{"compound": "HfZrO4", "space_group": "Pc", "system": "Ga on Hf's site next to a vacancy of O, polar orthorhombic phase, Hf and Zr in alternate (001) planes, charge +2, spin 1/2, on the O site with 2 Hf and 1 Zr at a mean 2.11 Å, about C1 symmetry, nucleus: Zr with 7 O at 2.02 to 2.32 Å, 2.32 Å from the atom with the most spin", "method": "PBEsol on HSE06 geometries", "remark": "the isotropic part is numerically unsure by about 3 MHz; the isotropic part lacks core polarization", "a_iso(⁹¹Zr) [MHz]": 8.17}
{"compound": "monoclinic zirconium(IV) oxide", "space_group": "P2_1/c", "system": "Mg_Zr-N_O complex, charge +2, spin 1/2, on the O site with 3 Zr at a mean 2.09 Å, about C1 symmetry, nucleus: Zr with 6 O at 2.00 to 2.30 Å and 1 N at 2.63 Å, 2.63 Å from the atom with the most spin", "method": "DD-PBE0 on HSE06 geometries", "remark": "the isotropic part is numerically unsure by about 3 MHz; the isotropic part lacks core polarization", "a_iso(⁹¹Zr) [MHz]": 12.0}
{"compound": "zircon-type ZrSiO4", "system": "P_Si-Vac_Zr complex, charge 0, spin 1/2, about C1 symmetry, nucleus: Zr with 8 O at 1.97 to 2.38 Å, 2.38 Å from the atom with the most spin", "method": "r²SCAN on HSE06 geometries", "remark": "this charge is never the stable one; the isotropic part is numerically unsure by about 3 MHz; the isotropic part lacks core polarization; in a test radical the isotropic part was over 25% off the all-electron value", "a_iso(⁹¹Zr) [MHz]": 7.14}
{"compound": "monoclinic HfO2", "space_group": "P21/c", "system": "Zr on Hf's site next to interstitial O, charge -1, spin 1/2, about C1 symmetry, nucleus: Zr with 8 O at 2.06 to 2.38 Å, part of the defect, 2.35 Å from the atom with the most spin", "method": "PBEsol on HSE06 geometries", "remark": "this charge is never the stable one; the isotropic part is numerically unsure by about 3 MHz; the isotropic part lacks core polarization", "a_iso(⁹¹Zr) [MHz]": 4.40}